Simulation summary

## reaction AlH(Me-amd)* → Al(Me-amd)* + H* on Rh(111), Me-amd: N,N'-dimethylacetamidinate
r²SCAN+rVV10//rev-vdW-DF2 results
remark: this method puts whole depositions too far uphill; the slab's lower magnetic state isn't used
reaction energy (each species adsorbed separately): 0.02 eV

## N transfer from adsorbed HfNF to the Hf/N-terminated HfN(100) surface to give HfF* and N*
optB88-vdW//rev-vdW-DF2 results
remark: this method puts whole depositions too far uphill; the program warned about an electronic state
reaction energy (each species adsorbed separately): 2.86 eV

## the reaction cyclo[C(C)CCHCHCH]* → CCHCHCHCC* on Ir(111)
rev-vdW-DF2 results
remark: not checked against measurements
reaction energy (each species adsorbed separately): -0.29 eV

## COOH* → CO2* + H* on Mo(110) precovered with 10.7 O/nm², surface cell area 1.12 nm²
r²SCAN+rVV10//rev-vdW-DF2 results
remark: not checked against measurements; the layer rearranges into a lower form than its reference; the layer has a lower arrangement that the search missed
reaction energy (each species adsorbed separately): 0.48 eV

## (101) surface of α-cristobalite SiO2 with 4.9 single Si-OH groups per nm², reaction O-[C3H9Si]* + Ru(EtCp)2 → O-Ru(EtCp)* + [C3H9Si]EtCp (Ru(EtCp)2 = bis(ethylcyclopentadienyl)ruthenium) at a full inhibitor layer of (dimethylamino)trimethylsilane (bound by SiMe3(NMe2) + H* → SiC3H9* + C2H7N; 2.5 per nm²), less one molecule per cell,, 1.63 nm² supercell
optB88-vdW//r²SCAN+rVV10 results
remark: not checked against measurements
reaction energy (from the separated reactants to the adsorbed products): 2.10 eV

## otherwise clean Si(001)-2×1, with its top layer of Ge, reaction SiH2* → SiH* + H* (decomposition of an adsorbed fragment; the group's H moves to a surface Ge atom that is two bonds from its site) bridging the two atoms of one dimer (Ge and Ge), 2.36 nm² cell
rev-vdW-DF2//r²SCAN+rVV10 results
remark: not checked against measurements; the path was followed in a higher electronic state
reaction energy: 0.65 eV

## a-TiO2, reaction Ti-O + H2 → Ti-H + H-O of one molecule with one Ti-O bond, for one 2.22 Å bond chosen as representative, with 6 O around the Ti under attack and 4 Ti around the leaving O, at 101°, 109° and 141° to the bond
rev-vdW-DF2 on r²SCAN+rVV10 geometries results
remark: the same calculation in r2SCAN+rVV10 missed its lab check on reaction energies; a learned potential made the glass; other bonds change too; the search is unsure in glasses with a metal; reducing the cations instead may be far more favourable; includes a lasting rearrangement of the glass
reaction energy (from the free gas and the empty glass, negative if favourable): 1.80 eV

## the reaction AlHF2* → AlF2* + H* on Al/Co-terminated CoAl(110)
RPBE//rev-vdW-DF2 results
remark: this method puts whole depositions too far uphill
reaction energy (each species adsorbed separately): -0.05 eV

## BN* → B* + N* on Al/Ni-terminated NiAl(110)
optB88-vdW//rev-vdW-DF2 results
remark: not checked against measurements
reaction energy (each species adsorbed separately): 0.70 eV

## SiFI* ⟶ SiF* + I* at the Si-terminated (011) facet of IrSi (lattice constants b < a < c)
optB88-vdW//rev-vdW-DF2 results
remark: not checked against measurements
reaction energy (each species adsorbed separately): 0.11 eV

## CHOH(a) → CH(a) + OH(a), θ-CuAl2(001), Al termination
RPBE//rev-vdW-DF2 results
remark: not checked against measurements
reaction energy (each species adsorbed separately): -1.67 eV

## pristine (100) surface of TiN, reaction HfCp2Me2 → C12H15Hf* + H* (by C-H scission, with the H going to the surface's N; HfCp2Me2 = bis(cyclopentadienyl)dimethylhafnium), 1.16 nm² supercell
RPBE//r²SCAN+rVV10 results
remark: not checked against measurements
reaction energy (from the separated reactants to the adsorbed products): 1.68 eV

## *CH3CH(CH3)NCCH3 → *CH3CH(CH3)NCCH2 + *H on the Ni/Si-terminated NiSi(111) facet
r²SCAN+rVV10//rev-vdW-DF2 results
remark: not checked against measurements
reaction energy (each species adsorbed separately): -0.10 eV

## cyclo[CCCHCHCHCH]_ad → CCHCHCHCHC_ad on the (0001) surface of Ru
optB88-vdW//rev-vdW-DF2 results
remark: not checked against measurements
reaction energy (each species adsorbed separately): -0.72 eV

## bare cobalt(0001), reaction MoCl5 → MoCl4* + Cl* at a full inhibitor layer of acetylacetone (enol) (bound by Hacac → C5H7O2* + ½ H2; 2.7 per nm²), 1.47 nm² supercell
optB88-vdW//r²SCAN+rVV10 results
remark: not checked against measurements; a product has no bond to the surface, and might desorb
reaction energy (from the separated reactants to the adsorbed products): -1.31 eV

## AlFI2(ads) → AlI2(ads) + F(ads) on Al-terminated Al3Ta(110)
RPBE//rev-vdW-DF2 results
remark: this method puts whole depositions too far uphill
reaction energy (each species adsorbed separately): 0.58 eV